Computed values

Task: estimate the DFT-r2SCAN result for Sc2Ga3N5 (P63/mmc).
Answer: energy of formation -0.98 eV per atom

Q: What does r²SCAN+U give for monoclinic FeGdMnO$_{6}$Sr (P2$_{1}$)?
A: The energy of formation is -2.69 eV per atom.

Task: estimate the r²SCAN+rVV10 result for monoclinic Ir$_{2}$O$_{7}$Ru (P2$_{1}$/c).
Answer: density 9.48 g/cm³, energy above competing phases 32 meV/atom, cohesive energy 5.13 eV/atom and states at Fermi level 0.39 per eV per atom

Task: estimate the DFT-r2SCAN result for monoclinic Ba$_{3}$Mn$_{3}$O$_{7}$ (Cc).
Answer: shear modulus 51 GPa and Young's modulus 128 GPa

Task: estimate the DFT-r2SCAN result for FeSi-type manganese silicide.
Answer: net moment 1.01 μB per atom
When it is measured, the saturation moment per atom is 0.2 μB (below Curie temperature).

Q: What does DFT-r2SCAN give for rhombohedral CoH$_{2}$Pd$_{2}$ (R-3m)?
A: The shear modulus is 55 GPa and the Young's modulus is 149 GPa.

Task: estimate the r²SCAN+U result for triclinic Nb$_{2}$O$_{5}$Ti (P1).
Answer: energy of formation -2.90 eV per atom

Task: estimate the DFT-r2SCAN result for the (100) face of tetragonal beryllium selenate (BeSeO$_{4}$) (I-4).
Answer: ionization potential 9.18 eV